Simulation summary

A Zn atom (bonded to 4 O; 3.73 Å from the defect) at an O vacancy (charge +2; the missing O was bonded to 1 In and 3 Zn; nearest metals Zn at 2.1 Å, Zn at 2.1 Å, In at 2.5 Å, Zn at 2.8 Å and In at 3.3 Å) in a-InZnO (In:Zn = 1:3) was studied in HSE06 on r2SCAN geometries (remark: such values missed their lab check; a learned potential made the glass; the sign means little, as η is near 1), where its QCC C_Q for Zn-67 equals -25.2 MHz. Within r2SCAN + T-matrix and Boltzmann transport, Er_Hf in monoclinic hafnium(IV) oxide (charge -1, no free-carrier scattering, 1e20 defects/cm³, averaged over directions) (remark: this method missed its lab check on dopants that give free carriers; the defect's scattering is probably a little low; the host's anharmonic force constants fit less well than usual) is found to have a κ_L (300 K, defect IFC perturbation only) of 12.6 W/(m·K). Within HSE06, Hg on Ga's site in β-Ga2O3 [C2/m] (charge +1, spin 1, on the Ga site with 6 O at a mean 2.00 Å, about Cs symmetry) is found to have an integrated spin density summed over all Ga sites of -0.01 electrons, an integrated spin density summed over all Hg sites of 0.41 electrons and an integrated spin density summed over all O sites of 1.60 electrons. Fe_Ga at the As core of the vacancy-type Frank partial in cubic GaAs (gallium monoarsenide) [F4̄3m] (Burgers vector 1/3⟨111⟩, line along ⟨110⟩, fault plane (111), lowest core structure found, one defect per 16.0 Å of line) was studied in r2SCAN (remark: not checked against measurements), where its Fermi level above the bulk VBM at which the defect in the bulk changes between charge states 0 and -1 equals 0.48 eV.